1. tetragonal Pd3FeTi4(110) surface in P4/mmm, #123, d_slab = 4.0 Å: DFT (LDA) (remark: doubtful: it includes the strain energy of another functional's geometry) surface energy 2.3 J/m²
2. tetragonal MnTl2SiSe4(100) surface in I-42m, #121, d_slab = 11.9 Å: r²SCAN+rVV10 (remark: not the ground state; doubtful: it includes the strain energy of another functional's geometry) surface energy 0.3 J/m²
3. MnHfSb2 in P-3m1, (10-10) surface, 13.7 Å film: DFT-PBEsol surface energy 1.1 J/m²
4. Ag3Cu in R-3m, (11-20) surface, 4.2 Å film: DFT-r2SCAN surface energy 1.2 J/m²
5. tetragonal PtV7(100) surface in I4/mmm, #139, d_slab = 8.4 Å: MACE-MPA-0 (machine-learned potential) surface energy 2.3 J/m²
6. tetragonal AuNaC2(110) surface in P4/mmm, #123, d_slab = 13.1 Å: DFT-PBEsol surface energy 0.2 J/m²
7. WPt3Cu2 in P4/mmm, (110) surface, 7.8 Å film: EAM (force field) surface energy 2.3 J/m²
8. Ni3Cu in Imm2, (100) surface, 3.7 Å film: DFT-HSE06 (remark: doubtful: it includes the strain energy of another functional's geometry) surface energy 1.5 J/m²